First-principles data

Calculations on a Zn atom (bonded to 4 O; 3.28 Å from the defect) at interstitial H (charge +1; as a hydroxyl; nearest metals Ga at 2.5 Å, In at 2.6 Å, In at 2.7 Å, In at 2.9 Å and Ga at 2.9 Å) in InGaZnO4 (amorphous) with r2SCAN (remark: not checked against measurements; a learned potential made the glass; includes a lasting rearrangement of the glass; without the cell's charged background, about 0.2 eV higher per unit of positive charge; with the core hole its sign may differ) yield an initial-state Zn 1s core-level binding energy shift relative to the Zn average in the defect-free film of 0.49 eV and an initial-state Zn 1s core-level binding energy shift relative to the same atom in the defect-free structure of 0.17 eV.